First-principles data

PBE+U predicts that EuPt$_5$Sn (No. 148) has a ΔH$_f$ of -0.6 eV atom⁻¹. AM05 gives Ba3Mg2Hf3Sb10 (Amm2) (remark: doubtful: it includes the strain energy of another functional's geometry) a ΔH$_f$ of -0.4 eV atom⁻¹. PBEsol gives Sc2RuFeO6 (R3) (remark: doubtful: it includes the strain energy of another functional's geometry) a ΔH$_f$ of -2.3 eV atom⁻¹. PET-OMat-S (machine-learned potential) predicts that Chevrel-phase NdMo$_6$S$_8$ has a ΔH$_f$ of -0.9 eV atom⁻¹. LAK predicts that TaMo$_4$ (No. 166) (remark: doubtful: it includes the strain energy of another functional's geometry) has a ΔH$_f$ of 0.4 eV atom⁻¹. PBE gives HgSiO$_3$ (No. 12) a ΔH$_f$ of -1.5 eV atom⁻¹. PBE predicts that NaHHf$_2$O$_5$ (No. 8) has a ΔH$_f$ of -2.6 eV atom⁻¹. PBEsol gives Zr$_3$ZnN (No. 63) (remark: doubtful: it includes the strain energy of another functional's geometry) a ΔH$_f$ of -1.0 eV atom⁻¹.